First-principles data

With DD-PBE0 on HSE06 geometries, we obtain for B on Al's site next to Y on Al's site in wurtzite AlN (P63mc) (charge +1, spin 1/2, about Cs symmetry, nucleus: N with 1 B at 1.46 Å, 2 Al at 1.91 to 1.92 Å and 1 Y at 2.22 Å, 3.31 Å from the atom with the most spin) a ¹⁴N isotropic hyperfine coupling constant of 0.90 MHz, a ¹⁴N dipolar HFCC A_dip (A∥ = A_iso + 2A_dip) of 1.17 MHz, a ¹⁴N NQCC of 1.07 MHz and a N↑ − N↓ in the atom's Voronoi cell of 0.019 electrons. With DD-PBE0 on HSE06 geometries, we obtain for B on the N site (BN) in cubic BN (F-43m, cubic) (charge -1, spin 1/2, about C3v symmetry, nucleus: N with 4 B at 1.56 Å, 5.18 Å from the atom with the most spin, mean of 3 alike) a ¹⁴N isotropic hyperfine coupling constant of 1.08 MHz, a ¹⁴N dipolar HFCC A_dip (A∥ = A_iso + 2A_dip) of 0.28 MHz, a ¹⁴N NQCC of -0.04 MHz and a N↑ − N↓ in the atom's Voronoi cell of 0.004 electrons. Calculations on a Ga-site vacancy complexed with an In-on-Ga substitution (VGa–InGa) in alpha-GaN (charge -2, spin 1/2, about Cs symmetry, nucleus: N with 4 Ga at 1.94 to 1.97 Å, 2.96 Å from the atom with the most spin, mean of 2 alike) with r2SCAN on HSE06 geometries (remark: in a test radical the isotropic part was over 25% off the all-electron value) yield a ¹⁴N isotropic hyperfine coupling constant of 5.64 MHz and a ¹⁴N dipolar HFCC A_dip (A∥ = A_iso + 2A_dip) of 2.38 MHz.